Computed values

Ga4AlP3As2 in Imm2
functional: GGA-PBEsol
K0: 79 GPa

KHgF3 in #221
functional: HSE12s
K0: 60 GPa

NaLi2AgI4 in #39
functional: PET-MAD-S 1.6+D3(BJ) (machine-learned potential)
K0: 17 GPa

Ti2IrAl5 in #12
functional: r²SCAN
K0: 140 GPa

Hf2IrPtCu2Al2 in P-4m2
functional: PET-OMat-S (machine-learned potential)
K0: 167 GPa

Ba3Ga2Ge2 in Immm
functional: MACE-MPA-0 (machine-learned potential)
K0: 34 GPa

Hf3CoNi2Si3 in #156
functional: MACE-MPA-0 (machine-learned potential)
K0: 129 GPa

MnRu5Si4 in #123
functional: SevenNet-0 (machine-learned potential)
remark: not the ground state
K0: 259 GPa